Calculated properties

Compound  Case  Functional  Remark  Free energy of the second transition state (Ge–Ge bond breaking) with respect to the isolated reactants at 25 °C [kJ mol⁻¹]
splitting of the germanium model compound Ge(GeH3)F2-GeH3 at the Ge-Ge bond by the OH⁻ anion in water  3 additional explicit H₂O, etchant at 1 mol L⁻¹, associative reaction path  ωB97M-V/C-PCM//B3LYP-D4  this method missed its lab check; no saddle was found, so a constrained structure stands in for it  41.5